[r2SCAN meta-GGA] tetragonal Li2Ga2SiGe (P-4m2, no. 115): density of states within about 0.4 eV of the Fermi level = 0.028 states/eV per atom
[RPBE] monoclinic Hf2TiCo3Ge2Si (Pm, no. 6): density of states within about 0.4 eV of the Fermi level = 0.668 states/eV per atom, spin polarisation near the Fermi level = 3.19 %